At the DFT (PBE) level, rhombohedral PdCoOS [No. 160] (biaxially strained by -1% in the (11-20) plane) (remark: doubtful) shows a density of electronic states g(E) within roughly 0.2 eV on either side of the Fermi level of 0.354 states/eV per atom.
According to DFT (r2SCAN), trigonal PdCuAl2 [No. 164] has a density of electronic states g(E) within roughly 0.2 eV on either side of the Fermi level of 0.424 states/eV per atom and an average Fermi velocity of 8.678 10⁵ m/s.
At the DFT (PBE) level, tetragonal RuRhCo2 [No. 123] shows a density of electronic states g(E) within roughly 0.2 eV on either side of the Fermi level of 1.408 states/eV per atom, an average Fermi velocity of 3.472 10⁵ m/s, a spin polarisation of the electronic states near the Fermi level of -9.78 % and a largest single-site spin moment (m_max) of 1.044 μB.
At the optB88-vdW level, TaMoS3Se [P3m1] (+1% biaxial strain in the (0001) plane, other dimensions held) shows a density of electronic states g(E) within roughly 0.2 eV on either side of the Fermi level of 0.451 states/eV per atom.